Simulation summary

When monoclinic (P21/c) HfO2 with Sr on 3.12% of the cation sites and compensating vacancies on 1.56% of the O sites (clamped to the polar phase's (001) plane at +3% biaxial strain, in its own lowest orientation, one quasi-random Hf31SrO63 cell) is calculated with HSE06 on r2SCAN+rVV10 geometries (remark: not checked against measurements), the HOMO energy relative to the polar Pca2_1 film, anion-aligned is -0.06 eV and the CBM relative to the polar Pca21 film's CBM, anion-aligned is 0.31 eV.

We ran HSE06 on r2SCAN+rVV10 geometries on monoclinic ZrO2 (P21/c) alloyed with Ce at 6.25% of the metal sites (0% biaxial strain relative to the polar phase's (001) plane, lowest-energy orientation for this phase, one Zr30Ce2O64 SQS cell) (remark: not checked against measurements) and found that its HOMO energy relative to the polar Pca2_1 film, anion-aligned is -0.09 eV and its CBM relative to the polar Pca21 film's CBM, anion-aligned is 0.11 eV.

When HfO2 in the antipolar Pbca structure with a cation-site Si doping level of 6.25% (-3% biaxial strain relative to the polar phase's (001) plane, lowest-energy orientation for this phase, one Hf30Si2O64 SQS cell) is calculated with HSE06 on r2SCAN+rVV10 geometries (remark: not checked against measurements), the HOMO energy relative to the polar Pca2_1 film, anion-aligned is 0.07 eV and the CBM relative to the polar Pca21 film's CBM, anion-aligned is -0.30 eV.

When Mg-doped tetragonal (P42/nmc) HfO2 with Mg on 3.12% of cation sites and compensating vacancies on 1.56% of O sites (-3% biaxial strain relative to the polar phase's (111) plane, lowest-energy orientation for this phase, one Hf31MgO63 SQS cell) is calculated with HSE06 on r2SCAN+rVV10 geometries (remark: not checked against measurements; the tetragonal cell is distorted, and is tetragonal only on average), the HOMO energy relative to the polar Pca2_1 film, anion-aligned is -0.08 eV and the CBM relative to the polar Pca21 film's CBM, anion-aligned is -0.11 eV.